DFT results

Q: What does DFT (PBE) give for LaYCl6 in P-6?
A: The formation energy per atom is -2.37 eV per atom.

Q: What does DFT (PBE) give for ScInCd₂Al₂O₈ in Pm?
A: The formation energy per atom is -2.19 eV per atom.